First-principles data

## Sr2AsBr in R-3m
TPSS results
calculated min. direct gap: 1.490 eV

## Mg₃ZnSeTe₃ in Cm, monoclinic
GGA-PBEsol results
Mg-site bond length averaged over the 4 nearest neighbours: 2.726 angstrom

## LaCo₂B₂ in I4/mmm, tetragonal, at p = 3 GPa
SG4 results
density of states within about 0.2 eV of the Fermi energy: 0.424 states/eV per atom
orientationally averaged unscreened plasma frequency: 4.009 eV
free-carrier plasma energy in the ab plane: 3.592 eV
Drude plasma energy ħω_p along the c axis: 4.733 eV
(ρλ)_avg over directions: 13.45 10⁻¹⁶ Ω m²
basal-plane ρλ: 16.23 10⁻¹⁶ Ω m²

## Sc₂CoPd in P4/mmm, tetragonal
HISS results
magnetic moment: 0.17 μ_B/atom

## WRu₂Si in P4/mmm, tetragonal
LDA (VWN) results
density of states within about 0.2 eV of the Fermi energy: 0.587 states/eV per atom
average vF: 5.203 10⁵ m/s

## 21R-SiC in R3m, rhombohedral, uniaxial strain ∥ [1-100]: +2.4%
HSE results
calculated min. direct gap: 3.860 eV
experimental value: unstrained SiC (3C, F-43m): smallest direct gap 6.0 eV (298 K)

## RbPBr₆ in C2/m, monoclinic
HSE12 results
calculated min. direct gap: 2.131 eV
directional harmonic mean hole mass ⟨1/mh*⟩⁻¹: 1.054 m0

## Hf₂Sn in Cmmm, orthorhombic
HSEsol results
density of states within about 0.2 eV of the Fermi energy: 0.464 states/eV per atom
Hill-averaged shear modulus GH: 59.32 GPa
Young's modulus (Voigt–Reuss–Hill average): 153.2 GPa
Hill-averaged Poisson ratio: 0.291
longitudinal acoustic velocity (polycrystalline average): 4.013 km/s
isotropic aggregate VS: 2.177 km/s

## ScInN₂ in P4/nmm, tetragonal, -0.75% equibiaxial strain in (001)
GGA-PBEsol results
average volume per atom: 11.7 A^3/atom

## Na₂MnSnS₄ in I-4, tetragonal, +1% equibiaxial strain in (001)
HSE results
magnetic moment: 0.00 μ_B/atom

## BaSr₂CoSi₂O₈ in P-3m1, trigonal
r²SCAN results
ΔEf: -2.97 eV atom⁻¹

## Ga₂AlAsN₂ in P3m1, trigonal
r²SCAN+SOC results
remark: doubtful: it includes the strain energy of another functional's geometry
ΔEf: -0.45 eV atom⁻¹

## RbLaSe2 in R-3m
PBE0@PBE results
calculated min. direct gap: 4.150 eV

## NiPd5 in P-62m
r²SCAN results
remark: doubtful: two programs disagree under PBEsol
average volume per atom: 14.5 A^3/atom

## BaFeSeO6 in P312
PBE0 results
magnetic moment: 0.22 μ_B/atom

## Mg₂SiGeSe₆ in R3, rhombohedral
GGA-PBEsol results
average volume per atom: 21.6 A^3/atom